{"formula": "Co at the Σ5 (210)[001] symmetric tilt grain boundary in bcc Nb", "case": "one solute atom per 0.98 nm²", "xc": "r2SCAN meta-GGA", "remark": "only its sign was checked against measurements; the two sides sheared, so it depends on the coverage", "ΔW_sep per solute atom (Rice-Wang), solute at the most stable site of either fracture surface, negative for embrittlement [eV]": 0.54, "solute-induced change in work of separation, with the solute at its most stable site on either fracture surface [J/m²]": 0.09}
{"formula": "tungsten at the Σ5 (210)[001] symmetric tilt grain boundary in fcc copper", "case": "1 solute atom per 0.86 nm²", "xc": "RPBE", "remark": "only its sign in r2SCAN was checked against measurements", "ΔW_sep per solute atom (Rice-Wang), solute at the most stable site of either fracture surface, negative for embrittlement [eV]": -0.24}
{"formula": "Cl substituting for Si at the coincidence interface of C54 TiSi2(001) with Ti-terminated TiN(111)", "case": "1 solute per 1.38 nm², 7:19 surface-cell coincidence, twist 4.2°, TiN strain -3.1% and -3.6%, axes set so that a < b < c", "xc": "r2SCAN meta-GGA", "remark": "this method missed its lab check; an idealized interface, with no sites tried inside the TiN; may not be fully relaxed; the host has moments that may be an artifact; the interface was relaxed in a higher electronic state; the fracture surfaces are metastable; the conductor would break within itself first", "Δ(2γ_int) per solute atom in the Rice-Wang model, solute on the TiSi2 fracture surface (negative = embrittling) [eV]": -1.60, "segregation-induced change in W_sep per unit area (solute staying on the TiSi2 fracture surface) [J/m²]": -0.19}
{"formula": "F-doped Σ3 (112)[1-10] symmetric tilt grain boundary in bcc W", "case": "1 solute atom per 0.74 nm²", "xc": "RPBE", "remark": "only its sign in r2SCAN was checked against measurements", "ΔW_sep per solute atom (Rice-Wang), solute at the most stable site of either fracture surface, negative for embrittlement [eV]": -5.85}
{"formula": "interstitial O at the Σ7 (321)[-111] symmetric tilt grain boundary in CsCl-type RuAl", "case": "one solute atom per 1.00 nm²", "xc": "r2SCAN meta-GGA", "remark": "not checked against measurements; the host has moments that may be an artifact", "ΔW_sep per solute atom (Rice-Wang), as-cleaved solute site, negative for embrittlement [eV]": -1.11, "change in ideal work of separation per area, solute remaining where cleavage leaves it [J/m²]": -0.18, "segregation energy to the free surface from an interstitial site in bulk RuAl, solute left where cleavage leaves it (negative if bound) [eV]": -2.12}
{"formula": "Ta impurity in the Σ5 (001) twist GB of fcc Rh", "case": "1 solute atom per 0.72 nm²", "xc": "RPBE", "remark": "only its sign in r2SCAN was checked against measurements", "ΔW_sep per solute atom (Rice-Wang), solute at the most stable site of either fracture surface, negative for embrittlement [eV]": -0.21}
{"formula": "Mo substitution for Si at the (110) TB in MnP-type NiSi", "case": "1 solute atom per 0.68 nm²", "xc": "r2SCAN meta-GGA", "remark": "not checked against measurements; the fracture surfaces are metastable", "ΔW_sep per solute atom (Rice-Wang), solute at the most stable site of either fracture surface, negative for embrittlement [eV]": -0.27, "solute-induced change in work of separation, with the solute at its most stable site on either fracture surface [J/m²]": -0.06, "ΔE_seg,surf vs substitutional site in bulk NiSi, most stable site on either fracture surface, negative if bound [eV]": -1.57}
{"formula": "C54 TiSi2 with Al substituted on Ti sites at the (131) twin boundary", "case": "one solute atom per 0.73 nm², Miller indices for the setting with short a, intermediate b and long c", "xc": "DFT (PBEsol)", "remark": "not checked against measurements", "ΔW_sep per solute atom (Rice-Wang), solute at the most stable site of either fracture surface, negative for embrittlement [eV]": -1.56}
{"formula": "interstitial B at the coincidence interface of Al-terminated θ-CuAl2(001) with TiN(001)", "case": "one solute atom per 0.72 nm², matched at 1:4 surface cells, rotated by 0°, TiN strained by 0.3% and 0.3%", "xc": "RPBE", "remark": "the same calculation in r2SCAN missed its lab check; an idealized interface, with no sites tried inside the TiN", "Δ(2γ_int) per solute atom in the Rice-Wang model, solute on the CuAl2 fracture surface (negative = embrittling) [eV]": 0.22}
{"formula": "O interstitial at the coincidence-lattice interface between NiAl(110) and Ru(0001)", "case": "interfacial solute density of one atom per 0.93 nm², 8:15 surface cells in coincidence at 30°, ruthenium layer strained by -0.2% and -2.2%", "xc": "RPBE", "remark": "the same calculation in r2SCAN missed its lab check; an idealized interface, with no sites tried inside the Ru; the conductor would break within itself first", "Δ(2γ_int) per solute atom in the Rice-Wang model, solute on the NiAl fracture surface (negative = embrittling) [eV]": -1.87}
{"formula": "Cu substituting for Al at the Σ3 (111)[1-10] symmetric tilt grain boundary in CsCl-type NiAl", "case": "one solute atom per 0.57 nm²", "xc": "DFT (PBEsol)", "remark": "not checked against measurements", "ΔW_sep per solute atom (Rice-Wang), solute at the most stable site of either fracture surface, negative for embrittlement [eV]": -0.01}
{"formula": "C at the Σ11 (113)[1-10] symmetric tilt grain boundary in bcc Mo", "case": "one solute atom per 0.99 nm²", "xc": "DFT (PBEsol)", "remark": "only its sign in r2SCAN was checked against measurements", "ΔW_sep per solute atom (Rice-Wang), solute at the most stable site of either fracture surface, negative for embrittlement [eV]": 0.73}
{"formula": "C at an interstitial site of the Σ5 (310)[001] symmetrical tilt boundary in CsCl-structured RhAl", "case": "1 solute atom per 0.84 nm²", "xc": "r2SCAN meta-GGA", "remark": "not checked against measurements", "ΔW_sep per solute atom (Rice-Wang), as-cleaved solute site, negative for embrittlement [eV]": 0.25, "change in ideal work of separation per area, solute remaining where cleavage leaves it [J/m²]": 0.05, "segregation energy to the free surface from an interstitial site in bulk RhAl, solute left where cleavage leaves it (negative if bound) [eV]": -2.72}
{"formula": "interfacial Co in the Ru(0001)/N-TiN(111) coincidence interface (N-terminated TiN)", "case": "area per solute 1.01 nm², supercell with 16:13 surface cells, rotation angle 13.9°, in-plane strains in TiN of 0.3% and 0.3%", "xc": "DFT (PBEsol)", "remark": "the same calculation in r2SCAN missed its lab check; an idealized interface, with no sites tried inside the TiN", "Δ(2γ_int) per solute atom in the Rice-Wang model, solute on the Ru fracture surface (negative = embrittling) [eV]": 0.07}
{"formula": "substitutional Cl on the Al sublattice at the Σ3 (112)/[1-10] STGB in L1_2 Al3Sc", "case": "1 solute atom per 1.64 nm²", "xc": "DFT (PBEsol)", "remark": "not checked against measurements; the cut leaves faces that lie above the crystal's plain ones", "ΔW_sep per solute atom (Rice-Wang), solute at the most stable site of either fracture surface, negative for embrittlement [eV]": -2.89}
{"formula": "Cl substitution for W at the (103)[010] symmetric tilt GB in C11b-type WSi2", "case": "1 solute atom per 1.00 nm²", "xc": "DFT (PBEsol)", "remark": "not checked against measurements; a lower, rearranged form isn't counted", "ΔW_sep per solute atom (Rice-Wang), solute at the most stable site of either fracture surface, negative for embrittlement [eV]": -5.44}
{"formula": "Zn at the Cu(111)/TiN(111) coincidence interface with N-terminated TiN", "case": "area per solute 0.66 nm², supercell with 4:3 surface cells, rotation angle 30°, in-plane strains in TiN of -2.4% and -2.4%", "xc": "DFT (PBEsol)", "remark": "the same calculation in r2SCAN missed its lab check; an idealized interface, with no sites tried inside the TiN", "Δ(2γ_int) per solute atom in the Rice-Wang model, solute on the TiN fracture surface (negative = embrittling) [eV]": -0.64}
{"formula": "nickel at the coincidence interface of copper (111) with silicon-terminated 3C-SiC(111)", "case": "area per solute 0.72 nm², supercell with 13:9 surface cells, rotation angle 13.9°, in-plane strains in SiC of -1.4% and -1.4%", "xc": "DFT (PBEsol)", "remark": "the same calculation in r2SCAN missed its lab check; an idealized interface, with no sites tried inside the SiC; the conductor would break within itself first; includes a transfer of charge that parted faces wouldn't have", "Δ(2γ_int) per solute atom in the Rice-Wang model, solute on the SiC fracture surface (negative = embrittling) [eV]": 0.35}
{"formula": "O solute atom at the Σ3 (112) symmetric tilt grain boundary about [1-10] in fcc Ir", "case": "1 solute atom per 0.72 nm²", "xc": "RPBE", "remark": "only its sign in r2SCAN was checked against measurements", "ΔW_sep per solute atom (Rice-Wang), solute at the most stable site of either fracture surface, negative for embrittlement [eV]": -3.86}
{"formula": "Mg substituting for Cu at the (211) twin boundary in θ-CuAl2", "case": "1 solute atom per 0.74 nm²", "xc": "DFT (PBEsol)", "remark": "not checked against measurements; a lower, rearranged form isn't counted", "ΔW_sep per solute atom (Rice-Wang), solute at the most stable site of either fracture surface, negative for embrittlement [eV]": -0.87}
{"formula": "As substituting for Si at the coincidence interface of C54 TiSi2(001) with Ta-terminated WC-type TaN(0001)", "case": "one solute atom per 1.38 nm², matched at 7:19 surface cells, rotated by 4.2°, TaN strained by -1.2% and -1.8%, with a the shortest axis and c the longest", "xc": "RPBE", "remark": "the same calculation in r2SCAN missed its lab check; an idealized interface, with no sites tried inside the TaN; the conductor would break within itself first", "Δ(2γ_int) per solute atom in the Rice-Wang model, solute on the TaN fracture surface (negative = embrittling) [eV]": -1.58}
{"formula": "Cl substituting for Co at the coincidence interface of Si-terminated CoSi2(111) with β-Si3N4(0001)", "case": "area per solute 0.49 nm², supercell with 4:1 surface cells, rotation angle 0°, in-plane strains in Si3N4 of -1.2% and -1.2%", "xc": "RPBE", "remark": "the same calculation in r2SCAN missed its lab check; an idealized interface, with no sites tried inside the Si3N4; the fracture surfaces are metastable; includes a transfer of charge that parted faces wouldn't have", "Δ(2γ_int) per solute atom in the Rice-Wang model, solute on the Si3N4 fracture surface (negative = embrittling) [eV]": -2.13}
{"formula": "W at the Mo(110)/N-terminated wurtzite AlN(000-1) coincidence interface", "case": "area per solute 0.84 nm², supercell with 6:5 surface cells, rotation angle 19.5°, in-plane strains in AlN of 1.4% and -0.6%", "xc": "RPBE", "remark": "the same calculation in r2SCAN missed its lab check; an idealized interface, with no sites tried inside the AlN", "Δ(2γ_int) per solute atom in the Rice-Wang model, solute on the Mo fracture surface (negative = embrittling) [eV]": 0.02}
{"formula": "Al at the hcp Ru (21-31) twin grain boundary", "case": "1 solute atom per 0.93 nm²", "xc": "RPBE", "remark": "only its sign in r2SCAN was checked against measurements", "ΔW_sep per solute atom (Rice-Wang), solute at the most stable site of either fracture surface, negative for embrittlement [eV]": -0.74}
{"formula": "nitrogen at the coincidence interface joining Rh(111) to bcc Ta(110)", "case": "interfacial solute density of one atom per 0.75 nm², 6:5 surface cells in coincidence at 19.5°, tantalum layer strained by -0.4% and -2.4%", "xc": "RPBE", "remark": "the same calculation in r2SCAN missed its lab check; an idealized interface, with no sites tried inside the Ta; the conductor would break within itself first", "Δ(2γ_int) per solute atom in the Rice-Wang model, solute on the Ta fracture surface (negative = embrittling) [eV]": -1.23}
{"formula": "Si occupying Al sites at the coincidence-lattice interface of NiAl(110) against Ta-terminated TaN(0001) (WC structure)", "case": "area per solute 1.51 nm², supercell with 13:20 surface cells, rotation angle 16.1°, in-plane strains in TaN of 1.5% and -0.6%", "xc": "r2SCAN meta-GGA", "remark": "this method missed its lab check; an idealized interface, with no sites tried inside the TaN; the host has moments that may be an artifact; the conductor would break within itself first", "Δ(2γ_int) per solute atom in the Rice-Wang model, solute on the TaN fracture surface (negative = embrittling) [eV]": 2.32, "segregation-induced change in W_sep per unit area (solute staying on the TaN fracture surface) [J/m²]": 0.25}
{"formula": "F at the coincidence interface of Ir(111) with β-Si3N4(0001)", "case": "one solute atom per 1.60 nm², matched at 25:3 surface cells, rotated by 30°, Si3N4 strained by 3.2% and 3.2%", "xc": "RPBE", "remark": "the same calculation in r2SCAN missed its lab check; an idealized interface, with no sites tried inside the Si3N4", "Δ(2γ_int) per solute atom in the Rice-Wang model, solute on the Ir fracture surface (negative = embrittling) [eV]": -0.43}
{"formula": "silicon at the Σ5 (310)[001] symmetric tilt grain boundary in fcc aluminum", "case": "1 solute atom per 1.01 nm²", "xc": "DFT (PBEsol)", "remark": "only its sign in r2SCAN was checked against measurements", "ΔW_sep per solute atom (Rice-Wang), as-cleaved solute site, negative for embrittlement [eV]": -0.15}
{"formula": "tin at the coincidence interface joining Cu(111) to bcc Ta(110)", "case": "interfacial solute density of one atom per 0.78 nm², 14:10 surface cells in coincidence at 10.2°, tantalum layer strained by 3.1% and -2.7%", "xc": "RPBE", "remark": "the same calculation in r2SCAN missed its lab check; an idealized interface, with no sites tried inside the Ta; the conductor would break within itself first", "Δ(2γ_int) per solute atom in the Rice-Wang model, solute on the Cu fracture surface (negative = embrittling) [eV]": -0.68}
{"formula": "interstitial C at the coincidence interface of Al3Sc(111) with two sheets of graphene", "case": "a single solute atom per 0.87 nm², 3:16 in-plane cell ratio, misoriented by 30°, graphene strained 1.8%/1.8%", "xc": "RPBE+D4", "remark": "the same calculation in r2SCAN missed its lab check; an idealized interface, with no sites tried inside the graphene", "per-solute change in Griffith work of fracture with the solute retained on the graphene surface (Rice-Wang theory, negative if embrittling) [eV]": 5.89}
{"formula": "interstitial O at the Σ9 (221)[1-10] symmetric tilt grain boundary in fluorite CoSi2", "case": "one solute atom per 1.27 nm²", "xc": "RPBE", "remark": "not checked against measurements", "ΔW_sep per solute atom (Rice-Wang), solute at the most stable site of either fracture surface, negative for embrittlement [eV]": -1.39}
{"formula": "tetragonal WSi2(110)/TiN(111) CSL heterointerface (Ti-terminated TiN) with interstitial N", "case": "area per solute 0.71 nm², supercell with 4:9 surface cells, rotation angle 0.2°, in-plane strains in TiN of 1.2% and 0.4%", "xc": "DFT (PBEsol)", "remark": "the same calculation in r2SCAN missed its lab check; an idealized interface, with no sites tried inside the TiN; the conductor would break within itself first", "Δ(2γ_int) per solute atom in the Rice-Wang model, solute on the WSi2 fracture surface (negative = embrittling) [eV]": -0.59}